Compound	Symmetry	Case	Theory	Remark	Result
NbCu	R-3m	-	GGA-PBEsol	-	electronic density of states near the Fermi level (within about 0.2 eV) 0.836 states/eV per atom; mean magnitude of the group velocity on the Fermi surface 5.460 10⁵ m/s
MoAg6	Fm-3m	-1% uniaxial strain along [111]	GGA-PBEsol	-	electronic density of states near the Fermi level (within about 0.2 eV) 0.501 states/eV per atom; spin polarization around the Fermi energy -5.73 %; largest local magnetic moment (spin contribution) 2.314 μ_B; strain energy per atom 0.431 meV atom⁻¹; uniaxial stress σ (positive in tension) -0.739 GPa
cubic PdNi3	Fm-3m	at 7.5 GPa	GGA-PBEsol	-	electronic density of states near the Fermi level (within about 0.2 eV) 1.589 states/eV per atom; mean magnitude of the group velocity on the Fermi surface 2.461 10⁵ m/s; spin polarization around the Fermi energy -46.97 %; largest local magnetic moment (spin contribution) 0.581 μ_B
monoclinic Ta2NbSi6	C2/m	-	r2SCAN meta-GGA	-	electronic density of states near the Fermi level (within about 0.2 eV) 0.275 states/eV per atom
orthorhombic Cr2PBr2I	Pmm2	+3% shear strain between [100] and [001]	DFT-LDA	-	electronic density of states near the Fermi level (within about 0.2 eV) 0.310 states/eV per atom; spin polarization around the Fermi energy 99.99 %; largest local magnetic moment (spin contribution) 3.587 μ_B
InGaSe3	P63/mmc	on the lattice of InGaS3	GGA-PBEsol	doubtful	electronic density of states near the Fermi level (within about 0.2 eV) 0.021 states/eV per atom
PtPdSi2	P21/m	-	LAK	-	electronic density of states near the Fermi level (within about 0.2 eV) 0.248 states/eV per atom
Ag2NiGeO4	Pmm2	+2% biaxial strain in the (001) plane, other dimensions held	GGA-PBEsol	-	electronic density of states near the Fermi level (within about 0.2 eV) 0.303 states/eV per atom; spin polarization around the Fermi energy 24.08 %; largest local magnetic moment (spin contribution) 0.396 μ_B; strain energy per atom 9.662 meV atom⁻¹; mean biaxial stress (tension positive) 6.581 GPa
tetragonal Ru2LaGe2	I4/mmm	+2% biaxial strain in the (110) plane	GGA-PBEsol	-	electronic density of states near the Fermi level (within about 0.2 eV) 0.485 states/eV per atom; strain energy per atom 11.29 meV atom⁻¹; mean biaxial stress (tension positive) 4.682 GPa
tetragonal TaGeSi	I4mm	-	GGA-PBE	-	electronic density of states near the Fermi level (within about 0.2 eV) 0.284 states/eV per atom; mean magnitude of the group velocity on the Fermi surface 7.553 10⁵ m/s
rhombohedral GaIn2Li4As	R-3m	+1.6% uniaxial strain along [11-20], other dimensions held	GGA-PBEsol	-	electronic density of states near the Fermi level (within about 0.2 eV) 0.292 states/eV per atom; strain energy per atom 0.843 meV atom⁻¹; uniaxial stress σ (positive in tension) 1.137 GPa
cubic Zr4CN3	Pm-3m	at 7.5 GPa	DFT-LDA	-	electronic density of states near the Fermi level (within about 0.2 eV) 0.281 states/eV per atom
monoclinic Ni2PtPdSi4	Pm	-	GGA-PBEsol	-	electronic density of states near the Fermi level (within about 0.2 eV) 0.254 states/eV per atom
CrAsSe4	-	sheet, +3% biaxial strain in its plane	DFT-LDA	-	electronic density of states near the Fermi level (within about 0.2 eV) 0.597 states/eV per atom; spin polarization around the Fermi energy 28.38 %; largest local magnetic moment (spin contribution) 2.071 μ_B
GaVS2Se2	P-6m2	-	r2SCAN+rVV10	-	electronic density of states near the Fermi level (within about 0.2 eV) 0.484 states/eV per atom; spin polarization around the Fermi energy -46.71 %; largest local magnetic moment (spin contribution) 1.123 μ_B
ZrNbN2	P4/mmm	+1.5% uniaxial strain along [100]	GGA-PBEsol	-	electronic density of states near the Fermi level (within about 0.2 eV) 0.442 states/eV per atom; strain energy per atom 2.666 meV atom⁻¹; uniaxial stress σ (positive in tension) 4.969 GPa
orthorhombic RuZrPb2O6	Amm2	-	MS2	-	electronic density of states near the Fermi level (within about 0.2 eV) 0.204 states/eV per atom; spin polarization around the Fermi energy -86.62 %; largest local magnetic moment (spin contribution) 1.354 μ_B
WTiO4	Cmmm	+4.5% uniaxial strain along [100]	GGA-PBE	-	electronic density of states near the Fermi level (within about 0.2 eV) 0.648 states/eV per atom; strain energy per atom 31.31 meV atom⁻¹; uniaxial stress σ (positive in tension) 19.89 GPa
TiMoAgCu2	I4mm	-	DFT-LDA	-	electronic density of states near the Fermi level (within about 0.2 eV) 0.926 states/eV per atom
Zr4Ge3Sn	P3m1	+1.2% biaxial strain in the (0001) plane	r2SCAN meta-GGA	-	electronic density of states near the Fermi level (within about 0.2 eV) 0.571 states/eV per atom
rhombohedral Co3Fe3Si2	R3m	-4.5% biaxial strain in the (0001) plane, other dimensions held	WC	doubtful	electronic density of states near the Fermi level (within about 0.2 eV) 0.644 states/eV per atom; spin polarization around the Fermi energy -30.09 %
Nb2SSe3	P3m1	-	GFN1-xTB (tight binding)	-	electronic density of states near the Fermi level (within about 0.2 eV) 1.510 states/eV per atom
tetragonal Nb2CN	P4/nmm	-2.4% uniaxial strain along [001], other dimensions held	r2SCAN meta-GGA	-	electronic density of states near the Fermi level (within about 0.2 eV) 0.399 states/eV per atom; uniaxial stress σ (positive in tension) -17.99 GPa
PtPdNi2	C2/m	-2% uniaxial strain along [100]	GGA-PBEsol	-	electronic density of states near the Fermi level (within about 0.2 eV) 1.465 states/eV per atom; mean magnitude of the group velocity on the Fermi surface 2.575 10⁵ m/s; spin polarization around the Fermi energy -66.02 %; largest local magnetic moment (spin contribution) 0.771 μ_B; strain energy per atom 5.013 meV atom⁻¹; uniaxial stress σ (positive in tension) -6.401 GPa